| Compound | Space group | Theory | States at the Fermi level [per eV per atom] |
|---|---|---|---|
| PaCrAsO6 | P-31c, #163 | r²SCAN+U | 0.080 |
| Zn3Cu3Mg | P63/m, #176 | r2SCAN | 0.27 |
| AuNi2Sc | P4/mmm, #123 | r2SCAN | 0.20 |
| Zn3Pt2Sc2 | C2/m, #12 | r2SCAN | 0.49 |